crystal	case	theory	remark	result
amorphous In-Ga-Zn oxide (In:Ga:Zn = 1:1:4)	Ga atom (neighbours O at 1.82, 1.84 and 1.88 Å; nearest metal Zn at 2.64 Å; 2.6 Å from the defect) with the most spin in its sphere at an O vacancy holding one H (charge 0; as H on metal; the missing O was bonded to 2 Ga and 2 Zn; nearest metals Ga at 1.8 Å, Zn at 1.8 Å, Zn at 2.5 Å, Ga at 2.6 Å and Zn at 3.3 Å)	HSE06 on r²SCAN geometries	a learned potential made the glass; it may ionize in a larger cell; this form is never the stable one in HSE06	atomic s spin population ρs in the PAW sphere 0.080 electrons; on-site p spin magnetisation within the PAW radius 0.096 electrons; on-site d spin population (PAW sphere) 0.018 electrons
amorphous In-Ga-Zn oxide (In:Ga:Zn = 4:2:3)	O atom (neighbours Ga at 1.93 Å (which has 4 O), In at 2.10 Å (3 O), In at 2.10 Å (5 O), Zn at 2.30 Å (5 O); 3.19 Å from the defect) at an O vacancy holding one H (charge 0; as H on metal; the missing O was bonded to 3 In and 1 Zn; nearest metals In at 1.9 Å, In at 2.4 Å, Zn at 2.5 Å, In at 2.6 Å and Zn at 3.6 Å)	LAK on r²SCAN geometries	a learned potential made the glass; it may ionize in a larger cell; this form is never the stable one in HSE06	atomic s spin population ρs in the PAW sphere 0.006 electrons; on-site p spin magnetisation within the PAW radius 0.051 electrons